DFT results

r²SCAN gives BeGa₂ThN₄ (beryllium gallium thorium nitride) (space group No. 152) an incompressibility of 178 GPa.

r²SCAN+U gives NiGa2O4 (space group Imma) an incompressibility of 212 GPa.

r²SCAN+rVV10 gives NaAu4Ga2 (space group P21/c) an incompressibility of 97 GPa.

r²SCAN+rVV10 gives the Zr-Nb-In compound Zr₂Nb₄In (space group No. 129) an incompressibility of 135 GPa.

r²SCAN gives cubic MnTi₂O₄ an incompressibility of 176 GPa.

r²SCAN predicts that Mg19Zn8N18 (space group P31m) has an incompressibility of 127 GPa.

r²SCAN predicts that Na₂LiMgB₆C₆ (space group No. 8) has an incompressibility of 130 GPa.

r²SCAN gives HfGe₂N₄ (space group No. 164) an incompressibility of 100 GPa.